Calculated properties

At the PBEsol level, a (11-20)-cut slab of NiAuSnSb (nickel gold tin antimonide) (around 10 Å in thickness, indices relative to the ordered structure's axes, outermost Sn exchanged for Ge) shows a mean distance to the nearest neighbour of 2.526 Å, a height between the outermost atoms of 8.224 Å and a distance from a replaced site to the nearest atom of the rest of the film of 2.364 Å. According to r²SCAN, CaIn2Te2S2 in C2 has a hole mass (harmonic mean over directions) of 1.228 m_e.